## near-interface V_Ga for SiO2 on polar-face GaN, d = 3.9 Å from interface 2 into GaN, (000-1) N-face of GaN abutting SiO2, NN: 4 N
TASK results
remark: one site in one model; one charge is only metastable; the defect moves or rebonds away from this site; not converged with the cell's size; an unsure charge correction; the same calculation in HSE06 missed its lab check
(+4/+3) charge transition level above the VBM of GaN: -0.36 eV

## an N vacancy with added H and F near the interface of Si3N4 on the polar faces of GaN, 1.4 Å into the GaN from interface 1, the Ga face, (0001), of GaN against Si3N4
DFT (r2SCAN) results
remark: one site in one model; a metastable level in HSE06; the same calculation in HSE06 missed its lab check
(+3/+2) charge transition level above the VBM of GaN: 1.74 eV
(+2/+1) charge transition level above the VBM of GaN: 1.14 eV